Simulation summary

According to DFT-PBEsol, a neutral C vacancy defect in calcite-type manganese carbonate (calculated in a cell of 40 atoms) has a cell spin magnetic moment of 2 Bohr magnetons and a maximum local spin moment of 3.716 Bohr magnetons.
According to r2SCAN+rVV10, HfSn$_{4}$Se$_{10}$ (space group P$\bar{3}$m1, No. 164) has a calculated width of the largest electronic gap close to E$_{F}$ of 0.793 eV and a calculated HOMO-LUMO gap of 0.793 eV.
According to r2SCAN+rVV10, a (001)-oriented surface of MnTiF$_{6}$ (space group Fm$\bar{3}$m, No. 225) (thickness t = 4.0 Å) has an ionization potential of 7.00 eV.
At the DFT-PBEsol level, a neutral Ca-on-Au antisite in CaAuF4 (space group I4/mcm) (24-atom cell, from the pure elements) shows a defect formation energy of -9.17 eV.
At the DFT (LDA) level, Ca2MgV2O8 (space group R-3m) (remark: doubtful: it includes the strain energy of another functional's geometry) shows an E$_{mix}$ (ref. Ca$_{3}$V$_{2}$O$_{8}$ and Mg$_{3}$V$_{2}$O$_{8}$, both R$\bar{3}$m) of 53.89 meV atom⁻¹.
According to SevenNet-0+D3(BJ) (machine-learned potential), the Te$_{I}$ defect in CsH$_{2}$I (space group Pmmn, No. 59) (site fraction 1/8) has a substitution energy E$_{sub}$ of 2.53 eV.
At the DFT-PBEsol level, the (100) surface of V3W3Mo2 (space group Immm) (4.6 Å film) shows a work function Φ of 4.23 eV.
According to DFT (LDA), the neutral V$_{Ta}$ defect in HfTaSe$_{4}$ (space group P$\bar{3}$m1, No. 164) (supercell size: 36 atoms, reference: pure elements) (remark: doubtful: it includes the strain energy of another functional's geometry) has a defect formation energy of 3.27 eV.